{"compound": "MnGeN2", "space_group": "I-42d", "method": "r²SCAN", "maximum magnetic moment on an individual atom [μB]": 3.80, "μ_0M [T]": 0.00, "FM stabilisation energy against the most favourable competing order [meV per magnetic atom]": -299, "lab value": "MnGeN2 (Pna21): ordered moment = 3.5 μB (for Mn, 298 K)"}
{"compound": "K2LiCrF6", "space_group": "P4/mmm", "method": "HSE06", "formation energy per atom [eV per atom]": -3.0}
{"compound": "BaHgGeTe4", "space_group": "I-4", "method": "r²SCAN+rVV10", "net spin moment [μ_B/atom]": 0.0}
{"compound": "Cs5GdO3Te", "space_group": "Cm", "method": "PBE", "maximum magnetic moment on an individual atom [μB]": 6.71, "μ_0M [T]": 0.21, "FM stabilisation energy against the most favourable competing order [meV per magnetic atom]": 0.0}
{"compound": "Ta3Re2GeSi2", "space_group": "Cmcm", "method": "r²SCAN", "ρ_calc [g/cm³]": 13.90, "E_compound − E_competing phases [meV/atom]": 222, "cohesive energy of the solid [eV per atom]": 6.80, "total density of states (TDOS) at E_F [per eV per atom]": 0.56}
{"compound": "Heusler Ni2NbGa", "space_group": "Fm-3m", "method": "r²SCAN", "V/N [Å^3/atom]": 13}
{"compound": "KSrSbF6", "space_group": "P3", "method": "r²SCAN", "formation energy per atom [eV per atom]": -3.2}
{"compound": "Ti3AsTe2", "space_group": "R-3m", "method": "r²SCAN+rVV10", "ρ_calc [g/cm³]": 6.47, "E_compound − E_competing phases [meV/atom]": 56, "cohesive energy of the solid [eV per atom]": 4.69, "total density of states (TDOS) at E_F [per eV per atom]": 0.57}